Compound	Symmetry	Method	Density of states N(E) averaged over approximately EF ± 0.2 eV [states/eV per atom]	avg. Fermi velocity vF [10⁵ m/s]
cubic Ba2SrSc	F-43m, cubic	rev-vdW-DF2	1.463	1.872